Simulation summary

| Crystal | Space group | Theory | Remark | Mixing energy relative to Ba2SbVO6 and Sr2SbVO6 in the Pm structure [meV per atom] |
|---|---|---|---|---|
| BaSrSbVO6 | Pm | r2SCAN | doubtful: it includes the strain energy of another functional's geometry | 8.011 |